Computed values

crystal & symmetry & system & functional & result \\
\hline
Ca$_{3}$GeO$_{5}$ & I4/mcm, no. 140 & - & rigid-ion Morse (force field) & C$_{44}$ 54.32 GPa; ν$_{VRH}$ 0.264; v$_{L}$ (polycrystal) 6.166 km/s; v$_{t}$ (polycrystal) 3.490 km/s; Debye temperature from elastic constants 491.8 K \\
Pd$_{2}$CuSn & P4/mmm, no. 123 & - & PET-OMat-S (machine-learned potential) & C$_{44}$ 58.01 GPa; ν$_{VRH}$ 0.348; v$_{L}$ (polycrystal) 4.330 km/s; v$_{t}$ (polycrystal) 2.092 km/s; Debye temperature from elastic constants 279.1 K \\
MoIr$_{3}$Si$_{5}$ & P3m1, no. 156 & - & PET-OMat-S (machine-learned potential) & C$_{44}$ 50.64 GPa; ν$_{VRH}$ 0.372; v$_{L}$ (polycrystal) 5.323 km/s; v$_{t}$ (polycrystal) 2.404 km/s; Debye temperature from elastic constants 320.3 K \\
FeNiAu$_{2}$ & P4mm, no. 99 & - & PET-OMat-S (machine-learned potential) & C$_{44}$ 39.50 GPa; ν$_{VRH}$ 0.404; v$_{L}$ (polycrystal) 3.587 km/s; v$_{t}$ (polycrystal) 1.443 km/s; Debye temperature from elastic constants 198.5 K \\
Ta$_{5}$Mn$_{4}$Rh & P4/mmm, no. 123 & - & DFT-PBEsol & C$_{44}$ 80.75 GPa; ν$_{VRH}$ 0.338; v$_{L}$ (polycrystal) 5.150 km/s; v$_{t}$ (polycrystal) 2.546 km/s; Debye temperature from elastic constants 351.1 K \\
Au7Ni2 & P-31m & - & DFT-PBEsol & C$_{44}$ 36.77 GPa; ν$_{VRH}$ 0.408; v$_{L}$ (polycrystal) 3.601 km/s; v$_{t}$ (polycrystal) 1.419 km/s; Debye temperature from elastic constants 191.3 K \\
ordered Zr$_{0.5}$Ti$_{0.5}$FeIrAl & P$\bar{4}$m2, no. 115 & - & PET-OMat-S (machine-learned potential) & C$_{44}$ 101.2 GPa; ν$_{VRH}$ 0.275; v$_{L}$ (polycrystal) 5.732 km/s; v$_{t}$ (polycrystal) 3.195 km/s; Debye temperature from elastic constants 437.6 K \\
Sc$_{2}$Ru$_{3}$Co & R$\bar{3}$m, no. 166 & - & DFT-PBEsol & C$_{44}$ 53.58 GPa; ν$_{VRH}$ 0.362; v$_{L}$ (polycrystal) 5.789 km/s; v$_{t}$ (polycrystal) 2.691 km/s; Debye temperature from elastic constants 364.9 K \\
In2Ga2SeTe3 & R3m & - & SevenNet-l3i5 (machine-learned potential) & C$_{44}$ 23.51 GPa; ν$_{VRH}$ 0.298; v$_{L}$ (polycrystal) 3.275 km/s; v$_{t}$ (polycrystal) 1.757 km/s; Debye temperature from elastic constants 193.2 K \\
ZrNi2Si5 & I4/mmm & - & MACE-MPA-0 (machine-learned potential) & C$_{44}$ 25.33 GPa; ν$_{VRH}$ 0.336; v$_{L}$ (polycrystal) 5.594 km/s; v$_{t}$ (polycrystal) 2.782 km/s; Debye temperature from elastic constants 389.5 K \\
Co$_{4}$Cu$_{5}$ & I4/mmm, no. 139 & - & SevenNet-0 (machine-learned potential) & C$_{44}$ 69.99 GPa; ν$_{VRH}$ 0.377; v$_{L}$ (polycrystal) 5.179 km/s; v$_{t}$ (polycrystal) 2.304 km/s; Debye temperature from elastic constants 344.6 K \\
Cd$_{4}$HgZnSe$_{6}$ & P3m1, no. 156 & - & Stillinger-Weber (force field) & C$_{44}$ 24.31 GPa; ν$_{VRH}$ 0.282; v$_{L}$ (polycrystal) 3.893 km/s; v$_{t}$ (polycrystal) 2.144 km/s; Debye temperature from elastic constants 237.6 K \\
NaAg$_{2}$LaP$_{2}$ & P$\bar{3}$m1, no. 164 & - & PET-OMAD-S (machine-learned potential) & C$_{44}$ 24.57 GPa; ν$_{VRH}$ 0.224; v$_{L}$ (polycrystal) 3.953 km/s; v$_{t}$ (polycrystal) 2.358 km/s; Debye temperature from elastic constants 283.4 K \\
KLaCl4 & P4/mmm & on the lattice of KLaBr4 & PET-MAD-S 1.6 (machine-learned potential) & C$_{44}$ 2.11 GPa; ν$_{VRH}$ 0.275 \\
RhPd4Zn5 & P4/mmm & - & MACE-MPA-0 (machine-learned potential) & C$_{44}$ 79.56 GPa; ν$_{VRH}$ 0.365 \\
TlAu2Sb & P4/mmm & - & SevenNet-l3i5 (machine-learned potential) & C$_{44}$ 4.27 GPa; ν$_{VRH}$ 0.431; v$_{L}$ (polycrystal) 2.433 km/s; v$_{t}$ (polycrystal) 0.849 km/s; Debye temperature from elastic constants 97.88 K \\
CaCu & P63/mmc & - & DFT-PBEsol & C$_{44}$ 9.96 GPa; ν$_{VRH}$ 0.309; v$_{L}$ (polycrystal) 3.848 km/s; v$_{t}$ (polycrystal) 2.024 km/s; Debye temperature from elastic constants 228.3 K \\
BaYSe$_{2}$F & P4/mmm, no. 123 & - & PET-MAD-S 1.6+D3(BJ) (machine-learned potential) & C$_{44}$ 18.95 GPa; ν$_{VRH}$ 0.263; v$_{L}$ (polycrystal) 4.562 km/s; v$_{t}$ (polycrystal) 2.588 km/s; Debye temperature from elastic constants 285.6 K \\
TaCo$_{3}$ & P6$_{3}$/mmc, no. 194 & - & SevenNet-0 (machine-learned potential) & C$_{44}$ 34.75 GPa; ν$_{VRH}$ 0.403; v$_{L}$ (polycrystal) 4.712 km/s; v$_{t}$ (polycrystal) 1.901 km/s; Debye temperature from elastic constants 280.1 K \\
Sn$_{3}$In$_{2}$Se$_{6}$ & P$\bar{3}$1m, no. 162 & - & MACE-MPA-0 (machine-learned potential) & C$_{44}$ 16.30 GPa; ν$_{VRH}$ 0.323; v$_{L}$ (polycrystal) 3.362 km/s; v$_{t}$ (polycrystal) 1.718 km/s; Debye temperature from elastic constants 187.7 K \\
Sc$_{2}$RhCu & Fm$\bar{3}$m, no. 225 & - & DFT-HSE06 & C$_{44}$ 44.00 GPa; ν$_{VRH}$ 0.343; v$_{L}$ (polycrystal) 5.231 km/s; v$_{t}$ (polycrystal) 2.558 km/s; Debye temperature from elastic constants 333.2 K \\
Tl$_{2}$MgCl$_{2}$I$_{2}$ & I4/mmm, no. 139 & P = 1.5 GPa & MACE-MPA-0 (machine-learned potential) & C$_{44}$ 5.73 GPa; ν$_{VRH}$ 0.342; v$_{L}$ (polycrystal) 2.747 km/s; v$_{t}$ (polycrystal) 1.345 km/s; Debye temperature from elastic constants 142.7 K \\
MnFe5Ni2 & I4/mmm & - & MEAM (force field) & C$_{44}$ 113.4 GPa; ν$_{VRH}$ 0.334; v$_{L}$ (polycrystal) 5.647 km/s; v$_{t}$ (polycrystal) 2.821 km/s; Debye temperature from elastic constants 414.7 K \\
TiV$_{3}$Pb$_{2}$Ge$_{2}$ & P3m1, no. 156 & - & PET-OMat-S (machine-learned potential) & C$_{44}$ 76.35 GPa; ν$_{VRH}$ 0.335; v$_{L}$ (polycrystal) 3.924 km/s; v$_{t}$ (polycrystal) 1.956 km/s; Debye temperature from elastic constants 245.3 K \\